DFT results

* diamond cubic elemental silicon, C(Si)–Bi(Si), charge 0, spin 1/2, about C3v symmetry, nucleus: Si with 4 Si at 2.35 to 2.36 Å, 8.14 Å from the atom with the most spin, mean of 3 alike: PBEsol on HSE06 geometries (remark: the isotropic part lacks core polarization) ²⁹Si a_iso -17.7 MHz, ²⁹Si dipolar hyperfine coupling T (A∥ = a_iso + 2T) -1.05 MHz
* 4H-carborundum [#186], Si(C)–Si(C), 4H polytype, charge +1, spin 1/2, on the hexagonal site of C and the hexagonal site of C, about Cs symmetry, nucleus: Si with 3 C at 1.86 to 1.87 Å and 1 Si at 2.22 Å, 2.22 Å from the atom with the most spin, mean of 2 alike: r2SCAN on HSE06 geometries (remark: the isotropic part lacks core polarization) ²⁹Si a_iso -54.3 MHz, ²⁹Si dipolar hyperfine coupling T (A∥ = a_iso + 2T) -15.2 MHz